| crystal | symmetry | system | theory | remark | result |
|---|---|---|---|---|---|
| gallium antimonide-I | - | O incorporated on the Sb sublattice, lowest-energy configuration for each charge state | HSE06 | not checked against measurements | defect relaxation volume in charge state +1 at EF = E_VBM -22.1 Å^3; relaxation volume at charge +1, Fermi level at the bottom of the conduction band 2.3 Å^3; change in formation energy per unit tensile biaxial strain in the (001) plane for charge state +1 with the Fermi level at the valence band maximum 86 meV/%; strain derivative of the defect formation energy for uniaxial stress along [110] (tensile strain positive), charge state +1, EF at the VBM, minimum over defect orientations -3 meV/%; max ∂E_form/∂ε for [110] uniaxial stress, tension positive, maximum taken over orientations, charge state q = +1, εF = VBM 86 meV/% |
| α-cristobalite SiO2(101) slab bearing 4.9 single silanols (≡Si-OH) per square nanometer of surface | - | gain peak (mostly the O-H stretch of weakly hydrogen-bonded OH bonded to Si; the lower in wavenumber of 2 such) in the infrared difference spectrum (after less before, reacting groups only, field normal to the surface, 20 cm-1 line width) of the step Sn-O-H* + HfCl4 → Sn-O-HfCl3* + HCl (earlier: SnCl4 binds at O-H and loses Cl as HCl, then H2O replaces the grafted group's Cl with OH, releasing HCl (three times)), cell area 1.6 nm² | r2SCAN+rVV10 | such values missed their lab check in r2SCAN+rVV10; the product may have lower forms | harmonic vibrational frequency 3699 cm-1 |
| single O2 molecule in an interstitial position in amorphous 5:1 Ga-Zn oxide | - | void-adjacent site where it sits as triplet O2 in charge state 0, neither O bonded to a metal | r²SCAN | a learned potential made the glass; not checked against measurements, and a related check on crystals missed; one site in one model | (0/-2) charge transition level below the CBM 0.62 eV; (0/-1) charge transition level below the CBM 0.59 eV; (-1/-2) charge transition level below the CBM 0.64 eV |
| SiH3 adsorbed on Si-terminated MnP-type RhSi(011) (axes b < a < c) precovered with 8.8 CH3 per nm² | - | surface cell area 1.58 nm² | rev-vdW-DF2 | the layer has a lower arrangement that the search missed; the search may have missed a lower arrangement of the layer | adsorbate net charge from Bader charge analysis 0.29 e; adsorption-induced work function change -0.04 eV; maximum harmonic vibrational wavenumber of the adsorbate 2144 cm-1 |
| hydroxylated hexagonal La2O3(0001), with 10.0 OH per nm² | - | surface O atom (bonded to 3 La, and to Al of the adsorbate; 0.7 Å below the adsorbate-free surface's top heavy atom) beside the adsorbed product of the step O-H* + AlMe2Cl → O-AlMeCl* + CH4, coverage 0.83 per nm² | r2SCAN ΔSCF on r2SCAN+rVV10 geometries | its lab check passed, but had no case like this; one of several forms of this termination; the surface is metastable, as it has a lower form; the product may have lower forms; a little less sure, as it converged slowly | O 1s binding energy (referenced to the vacuum level of the adsorbate-free surface, calibrated to one measured line) 532.91 eV |
| ordered Hf0.5Zr0.5O2 | Pc, No. 7 | Ta–Al complex (Ta_{Hf}–Al_{Zr}), polar orthorhombic phase, alternating Hf/Zr (001) layers, charge state +1, S = 1/2, approximately C1 symmetry | DD-PBE0 on HSE06 geometries | a lower, rearranged state exists | net unpaired spin on all aluminum atoms combined -0.01 electrons; net unpaired spin on all hafnium atoms combined -0.01 electrons; net unpaired spin on all oxygen atoms combined 1.03 electrons; net unpaired spin on all tantalum atoms combined 0.00 electrons; net unpaired spin on all zirconium atoms combined -0.01 electrons |
| clean Ru(0001) | - | band of the C-H stretch of CH bonded to two C and two Ru (2 modes per cell) at the reacting site after the step RuCp2 → C10H9Ru* + H* (RuCp2 dissociates at a C-H bond of a ring), cell area 1.0 nm² | rev-vdW-DF2 | the product may have lower forms | avg. bond length (stretching bonds) 1.094 angstrom |
| hydroxylated wurtzite ZnO(10-10) (OH_t 3.0 nm⁻², OH_br 3.0 nm⁻², H2O 3.0 nm⁻²) | - | N atom (in C4H13N2Si; bonded to 2 C and Si; accepting an H bond from O) of the adsorbed product of the step O-H* + SiH(NMe2)3 → O-SiH(NMe2)2* + HNMe2, surface coverage 0.75 nm⁻² | r2SCAN ΔSCF on r2SCAN+rVV10 geometries | its lab check passed, but had no case like this; the product may have lower forms | N 1s binding energy (referenced to the vacuum level of the adsorbate-free surface, calibrated to one measured line) 403.60 eV |